Calculated properties

interstitial O in a stack with an a-HfO2 dielectric, TiN(001) top and bottom electrodes and 5.2 extra O per nm², distance 9.4 Å to the electrode's outermost atomic plane, interface 2, in the a-HfO2 layer, 8.6×10¹³ cm⁻² | r2SCAN meta-GGA (remark: one site in one model) | q at EF of the electrode -2 e | number of electrons transferred from the defect to the electrode (Bader) -0.62 | Bader charge on O -1.33 e | nearest-neighbor distance of the O atom, to Hf 2.12 Å